First-principles data

crystal, space group, case, method, remark, theoretical smallest direct gap [eV], measured
cinnabar-type mercuric selenide, -, "+1% biaxial strain in the (0001) plane, other dimensions held", r2SCAN+D3(BJ), -, 0.904, unstrained HgSe (F-43m): band gap = 0.0 eV (zero-gap material)
ilmenite-type calcium tin oxide, -, +1% uniaxial strain along [0001], PBEsol, -, 3.331, -
alpha-sodium metaaluminate, -, "+1% uniaxial strain along [1-100], other dimensions held", PBE+D3, -, 4.956, -
lutetium trifluoride, P-3m1, at 8 GPa, GW (G₀W₀@PBE), doubtful, 7.405, -
zinc gallium selenide, -, free-standing 2D crystal, PBEsol, -, 0.668, -
ordered Sn0.25Ge0.5Si0.25O2, P-1, +2% biaxial strain in the (001) plane, RPBE, -, 1.685, -
ordered GaTe0.5Se0.5, -, "free-standing 2D crystal, +3% uniaxial strain along a shortest lattice vector", PBEsol, -, 1.044, -
ordered Ga0.5Al0.5N, P3m1, at 12 GPa, HSE06@PBE, -, 4.701, -
Zr3Sn3N8, P-6, at 10 GPa, HSE06@PBE, -, 2.107, -
wurtzite magnesium telluride, -, at 1 GPa, LDA, -, 2.397, "MgTe (β, wurtzite, P63mc) at ambient pressure: band gap = 3.49 eV (direct)"
fluoroperovskite cesium calcium fluoride, -, -, PBE0@PBE, -, 10.22, -
ScGaGeSiO7, P1, -1% biaxial strain in the (001) plane, r2SCAN, -, 4.720, -